First-principles data

1. MoZrTi$_{2}$C$_{4}$ (R3m): AM05 density of states within about 0.4 eV of the Fermi level 0.302 states/eV per atom
2. diplatinum silicide (P31m), substitutional Ta on the Pt site (TaPt) (11-fold site), 1 out of 18: DFT-r2SCAN density of states within about 0.4 eV of the Fermi level 0.268 states/eV per atom
3. Pt$_{4}$RhV$_{5}$ (P4/mmm): DFT-PBEsol formation energy -0.54 eV/atom
4. Co$_{2}$MnTa (Fm$\bar{3}$m), substitutional Mo on the Mn site (MoMn), 1 out of 8: DFT-PBEsol density of states within about 0.4 eV of the Fermi level 0.820 states/eV per atom, spin polarisation near the Fermi level 11.18 %, net spin moment of the cell 44.36 μB, largest spin moment on one atom 3.353 μB
5. Mn3Pd12Sb (P4/mmm): r2SCAN+rVV10 density of states within about 0.4 eV of the Fermi level 0.675 states/eV per atom, spin polarisation near the Fermi level -10.92 %, largest spin moment on one atom 4.293 μB
6. Pt4CuSe8 (R-3m): BEEF-vdW density of states within about 0.4 eV of the Fermi level 0.243 states/eV per atom
7. Hg3Zn2Te5 (R3m), (11-20) surface, 9.0 Å film: DFT-r2SCAN surface energy 0.17 J/m2
8. SnBa$_{6}$GeO$_{2}$ (Fm$\bar{3}$m): MACE-MPA-0 (machine-learned potential) (remark: doubtful: the cell and its end members may not have kept one structure) energy of mixing from Ba3SnO and Ba3GeO in the Pm-3m structure -0.970 meV/atom
9. ordered W$_{0.75}$Mo$_{0.25}$(100) surface (P4/nmm), 7.9 Å slab: DFT-HSE06 (remark: doubtful: the cells may differ in a second way, such as a distortion that only some of them made, so their differences needn't come from the stated change) work function 4.06 eV
10. MoSiC$_{2}$ (P$\bar{4}$m2), neutral missing Mo atom (VMo), 32-atom cell, chemical potentials of the pure elements: DFT-PBEsol formation energy 2.24 eV
11. AsSeCl (C2/m), freestanding sheet, 3-layer stack: r2SCAN+D3(BJ) mean electron effective mass 0.70 m_e
12. SnGaHf$_{4}$N$_{2}$ (P$\bar{6}$m2), neutral interstitial O atom (O$_\text{i}$), 32-atom cell, chemical potentials of the pure elements: mBEEF (remark: doubtful: it includes the strain energy of another functional's geometry) formation energy -3.17 eV
13. In$_{3}$Ir$_{2}$Sc$_{3}$(10$\bar{1}$0) surface (P$\bar{6}$2m), 12.8 Å slab: DFT-PBEsol work function 3.54 eV
14. Zn$_{5}$Sc$_{6}$Si (Cmmm), neutral missing Sc atom (VSc) (8-fold site), 36-atom cell, chemical potentials of the pure elements: DFT-HSE06 (remark: doubtful: it includes the strain energy of another functional's geometry) formation energy 2.09 eV
15. Mg8La (I4/mmm): DFT (LDA) density of states within about 0.2 eV of the Fermi level 0.432 states/eV per atom
16. RhZrMg (P4/nmm), substitutional Pb on the Mg site (PbMg), 1 out of 18: DFT-HSE06 density of states within about 0.4 eV of the Fermi level 0.432 states/eV per atom
17. Li4Ge2S5O (Cm): DFT-PBEsol formation energy -1.00 eV/atom
18. famatinite-type Cu$_{3}$AsSe$_{4}$, substitutional Sc on the Cu site (ScCu) (site 1 of 2), 1 out of 12: TM density of states within about 0.4 eV of the Fermi level 0.399 states/eV per atom
19. Cd$_{2}$Si$_{2}$P$_{3}$As (C2): DFT-PBEsol formation energy -0.18 eV/atom
20. In$_{2}$Pd$_{3}$As (Cmc2$_{1}$): DFT-r2SCAN (remark: doubtful: it includes the strain energy of another functional's geometry) formation energy -0.49 eV/atom
21. La$_{2}$OS$_{2}$ (Cmc2$_{1}$): DFT-PBEsol volume 22.2 Å³/atom
22. LaPt (Cmcm): DFT-PBEsol density of states within about 0.2 eV of the Fermi level 0.725 states/eV per atom, mean Fermi velocity 5.502 10⁵ m/s
23. HgSn$_{2}$S$_{3}$(100) surface (I4/mmm), 3.9 Å slab: DFT-r2SCAN electron affinity 4.01 eV
24. SnSi13 (Imm2), As substituting for Si (site 1 of 7), 1 in 26: DFT (LDA) (remark: doubtful: it includes the strain energy of another functional's geometry) substitution energy 0.38 eV